DFT results

I_S at the (0001) I2 stacking fault in CdS in P63mc, hexagonal (charge state +1) was studied in PBEsol on r2SCAN geometries (remark: not checked against measurements), where its dopant segregation energy at the site closest to the fault plane, taken from the side of the polar fault with the lower dopant energy, negative values meaning segregation is favored equals 0.016 eV and its minimum segregation energy over sites near the planar fault, for the side of the polar fault on which the defect has the lower energy, negative if bound to the fault equals 0.003 eV.

An O atom (bonded to 3 In at 2.07 to 2.14 Å) in amorphous In2O3 (undefected host, quenched structure no. 3) was studied in LAK on r2SCAN geometries (remark: such values missed their lab check; a learned potential made the glass), where its nuclear quadrupole coupling constant C_Q of ¹⁷O equals 1.14 MHz.

Within DD-PBE0 on HSE06 geometries, Ge on Si's site next to interstitial N in diamond cubic Si in Fd-3m (charge 0, spin 1/2, about Cs symmetry, nucleus: Si with 1 N at 1.77 Å and 4 Si at 2.33 to 2.66 Å, 2.66 Å from the atom with the most spin) is found to have a spin density integrated over the atom's Voronoi cell of 0.026 electrons.

Within CCSD(T)//ωB97X-D3(BJ), electron-impact ion-pair formation from gas-phase SeCl(SH) yielding SeCl⁺ and SH⁻ (remark: not checked against measurements) is found to have a reaction threshold energy from thermochemistry at 0 K of 9.43 eV.

Within ωB97M-V/SMD//B3LYP-D4, the 3rd TS for Si-Ge cleavage with HF2⁻(aq) as the etching species and the SiH2(OH)-Ge(GeH3)3 cluster standing in for SiGe (3 further explicit waters, etchant at 1 mol/L, associative path; at this point: H transfer) is found to have an IAO charge on the central Si atom of 1.44 e and an IAO charge on the leaving Ge of -0.32 e.

electron-impact ion-pair formation from gas-phase CH3CHF2 giving CH3CF2⁺ and H⁻ (parent molecule: 1,1-difluoroethane) was studied in CCSD(T)//ωB97X-D3(BJ) (remark: not checked against measurements), where its reaction threshold energy from thermochemistry at 0 K equals 11.33 eV.

Within binary-encounter-Bethe (BEB) theory on Hartree-Fock orbitals with an ωB97M-V threshold, gaseous Ru(acac)2 (name: bis(acetylacetonato)ruthenium) (remark: not checked against measurements; Hartree-Fock's electronic state may differ from DFT's) is found to have a Maxwellian electron-impact ionization rate coefficient at Te = 2 eV of 1e-15 m³/s, a Maxwellian electron-impact ionization rate coefficient at Te = 3 eV of 6.6e-15 m³/s, a Maxwellian electron-impact ionization rate coefficient at Te = 5 eV of 4e-14 m³/s and a Maxwellian electron-impact ionization rate coefficient at Te = 10 eV of 2.1e-13 m³/s.

Within HSE06, substitutional antimony on the gallium site (SbGa) in InGaZnO4 in P2/m, monoclinic (Ga and Zn ordered in rows, charge +1, spin 1/2, about Cs symmetry, nucleus: O with 1 Ga at 1.88 Å, 1 Sb at 2.02 Å and 1 Zn at 2.03 Å, 2.02 Å from the atom with the most spin, mean of 2 alike) (remark: this charge is never the stable one) is found to have a ¹⁷O isotropic hyperfine coupling constant of -177 MHz, an anisotropic ¹⁷O hyperfine coupling constant b (A∥ = a + 2b) of -22.2 MHz, an electric quadrupole interaction constant eQV_zz/h of O-17 of 5.36 MHz, a quadrupolar asymmetry parameter ηQ of 0.60, a spin density integrated over the atom's Voronoi cell of 0.148 electrons and a Ns↑ − Ns↓ in the atom's PAW sphere of 0.020 electrons.